When Na3CuMn2Te4 in Cm is calculated with r2SCAN, the energy of formation is -0.75 eV per atom.

We ran DD-r2SCANH on KB3H8 in Cmcm and found that its excess of the least direct gap over the band gap by DD-r2SCANH is 0.15 eV.

We ran HSE06 on Al(SO4)F in Pnna and found that its volume is 13.3 Å³ per atom.

We ran HSE06 on PbHfF6 in R-3m and found that its net moment is 0.00 μB per atom.